Simulation summary

Task: estimate the LAK on r2SCAN geometries result for an H atom (neighbours In at 1.81 Å (which has 5 O), Zn at 1.81 Å (4 O); nearest O at 2.63 and 2.86 Å) at an O vacancy holding one H (charge 0; as H on metal; the missing O was bonded to 1 In, 1 Ga and 1 Zn; nearest metals Zn at 1.7 Å, In at 2.0 Å, Ga at 2.4 Å, Ga at 3.4 Å and Ga at 3.6 Å) in amorphous phase of InGaZnO4 (3 K/ps quench) (remark: not checked against measurements; a learned potential made the glass; this form is never the stable one in HSE06).
Answer: ¹H isotropic hyperfine parameter a 5.9 MHz, ¹H A-tensor principal value (smallest by absolute value) 4.8 MHz, ¹H hyperfine interaction along the principal axis of second-strongest coupling 5.3 MHz and ¹H A-tensor principal value (largest by absolute value) 7.5 MHz